formula; symmetry; system; functional; remark; conduction-band effective mass [m0]; measured
MoMg3O6; C2/m, monoclinic; -; DFT (LDA); -; 1.07; -
Si2ZrGeO8; I-42m; -; DFT-PBEsol; -; 0.36; -
Cd2SSe; P3m1, trigonal; +2.25% shear deformation between [11-20] and [1-100]; DFT-PBEsol; -; 0.08; -
Sn3TiS8; P3m1, trigonal; -; DFT (LDA); doubtful; 1.00; -
ilmenite CdSnO3; R-3; -1.2% uniaxial strain along [1-100]; r²SCAN+D3(BJ)-ATM; -; 0.21; -
Sc2CdCs4Cl12; R-3m, rhombohedral; +2.25% shear deformation between [11-20] and [1-100]; hybrid DFT (HSE06); doubtful; 2.07; -
TiZnCl6; R-3, rhombohedral; -; DFT-PBEsol; -; 1.55; -
Bi3SbSeTe5; R3m; -; rev-vdW-DF2; doubtful: the gap is so narrow that the bands may be inverted; 0.09; -
N; P-1, triclinic; -1.5% [010] uniaxial strain; HSE06+D3(BJ); -; 1.21; -
Na2SiSe3; Cmc21; +1% biaxial strain in the (001) plane, other dimensions held; DFT-PBEsol; -; 0.29; -
delta-GaSe; P63mc; +4.5% shear strain between [1-100] and [11-20]; rev-vdW-DF2; -; 0.10; unstrained GaSe (phase not stated): electron mass = 0.3 m_e (along c, direct-gap conduction band minimum)
SnKScS4; Imma, orthorhombic; -; HISS; -; 0.32; -
C2H6Zn; P2_1/c, monoclinic; pressurized to 4 GPa; mTASK; -; 0.85; -
HfO3; Cmcm; +0.5% biaxial strain in the (010) plane; rev-vdW-DF2; -; 1.02; -
BiSnTe3; R-3, rhombohedral; -; r²SCAN+D3(BJ); -; 0.10; -
SnMnTl4F12; R-3m, rhombohedral; -; optB88-vdW; doubtful; 7.83; -
TlSrO6Cl; P312, trigonal; -; MN15-L; -; 0.39; -
CrBiCl6; C2, monoclinic; -; DFT (LDA); -; 1.94; -
TlHgCsCl6; P312, trigonal; +3% [11-20] uniaxial strain; MVS; -; 1.11; -
ScGe3O6H3; R3m, rhombohedral; pressurized to 3 GPa; GLLB-SC; -; 0.83; -
CuBaPTe4; I-4, tetragonal; -; TASK; -; 1.54; -
RbCdCO3H; P-6m2, hexagonal; at the lattice parameters of KCdCO3H; DFT-PBEsol; -; 0.34; -
SnSc4Sb2Se; I-42m, tetragonal; -; SCAN; doubtful; 2.06; -
Sr2CdPBi; P2_1/m, monoclinic; -; HISS; -; 0.10; -
rock-salt NaCl; Fm-3m; +1.5% biaxial strain in the (110) plane; DFT (LDA); -; 0.37; -
Au5FCl4; I4/mmm; -; DFT (r2SCAN); -; 0.44; -
C4H7I2NS2; Cc; at 10 GPa; rVV10; doubtful; 1.89; -
Cd7STe6; I-4m2, tetragonal; at the lattice parameters of Hg7STe6; DFT (r2SCAN); -; 0.09; -
In2Ga3P4As; Cm; at 2 GPa; DFT-PBEsol; -; 0.08; -
W2SnO8; P-3m1, trigonal; -; N12; doubtful; 2.57; -
C16H12N2O8PtS4; P-1; at 8 GPa; rVV10; -; 1.10; -
beta-acetonitrile (C2H3N); -; -; rVV10; -; 1.19; -